Simulation summary

rhombohedral perovskite lanthanum aluminate, Pd_Al
functional: r²SCAN
minimum Pd–O interatomic distance in charge state +1: 1.97 Å
palladium displacement from the lattice site in the +1 charge state: 0.00 Å
minimum Pd–O interatomic distance in charge state 0: 1.99 Å
palladium displacement from the lattice site in the 0 charge state: 0.00 Å
minimum Pd–O interatomic distance in charge state -1: 2.10 Å
palladium displacement from the lattice site in the -1 charge state: 0.00 Å